According to DFT-r2SCAN, HfTi2IrAu2Al3 (Amm2, orthorhombic) has an electron-phonon resistivity at 300 K of 69 μΩ-cm.